{"compound": "PbBaSiS4", "space_group": "P21/m, No. 11", "method": "r²SCAN+rVV10", "volume per atom [Å³ per atom]": 25.4}
{"compound": "Zn3K2S4", "space_group": "Ibam, No. 72", "method": "DFT (r2SCAN)", "volume per atom [Å³ per atom]": 22.8}